Calculated properties

PtPdTe4 (P21/c, No. 14), neutral palladium vacancy (V(Pd)), 24 atoms per supercell, pure elements as reference by PBEsol => E_f 0.90 eV
2H-SiC (P63mc), neutral C vacancy, 36-atom cell, C-rich by rSCAN (remark: doubtful: it includes the strain energy of another functional's geometry) => E_f 5.52 eV